First-principles data

| Crystal | Space group | System | Method | Remark | Result |
|---|---|---|---|---|---|
| monoclinic Te | C2/m | under 0.5 GPa pressure | PBEsol+SOC | doubtful: the k-mesh, or the interpolation on it, may be too coarse | density of states within about 0.4 eV of the Fermi energy 0.483 states/eV per atom |
| monoclinic NbTaRuO$_6$ | C2/m | - | DFT-r2SCAN | doubtful | density of states within about 0.4 eV of the Fermi energy 0.343 states/eV per atom |
| Mo3ReS8 | Imm2 | +1.8% shear strain between [001] and [010] | PBE+D3(BJ) | - | density of states within about 0.4 eV of the Fermi energy 0.241 states/eV per atom; energy relative to the unstrained structure 0.381 meV/atom; shear stress 0.390 GPa |
| Ba3HfNb2O9 | P4/mmm | at 3 GPa | DFT-PBE | - | density of states within about 0.4 eV of the Fermi energy 0.168 states/eV per atom |
| orthorhombic MoW$_2$NbS$_8$ | Pmm2 | - | PBE+D3(BJ) | - | density of states within about 0.4 eV of the Fermi energy 0.240 states/eV per atom |
| tetragonal MnMg$_6$LiO$_8$ | P4/mmm | biaxially strained by -2% in the (100) plane | DFT-PBEsol | - | density of states within about 0.4 eV of the Fermi energy 0.048 states/eV per atom; largest atomic spin magnetic moment 3.112 μ_B; energy relative to the unstrained structure 7.702 meV/atom; average of the two in-plane principal stresses (tension taken as positive) -6.925 GPa |
| orthorhombic CuNi | Fdd2 | - | DFT-PBE | doubtful | density of states within about 0.4 eV of the Fermi energy 0.987 states/eV per atom; spin polarization P close to the Fermi level -23.65 % |
| orthorhombic WV$_3$O$_8$ | Cmmm | in the Nb$_3$WO$_8$ lattice | LAK | - | density of states within about 0.4 eV of the Fermi energy 0.305 states/eV per atom; spin polarization P close to the Fermi level 99.66 %; largest atomic spin magnetic moment 1.766 μ_B |